[B1WC] Ag2AlFeCl6I2 in P1, in the ferromagnetic phase: max. atomic spin moment ms = 3.853 μB